DFT results

## SnGe₂Te₃ in Cm
MACE-MPA-0 (machine-learned potential) results
volume: 30.4 Å³ per atom

## RbN₂ in I4/mmm, (100) in-plane biaxial strain of -1.5%
LDA results
density of states within about 0.2 eV of the Fermi level: 0.524 states/eV per atom
mean Fermi velocity: 4.101 10⁵ m/s
energy relative to the unstrained cell: 1.496 meV/atom
mean in-plane stress, positive in tension: -1.011 GPa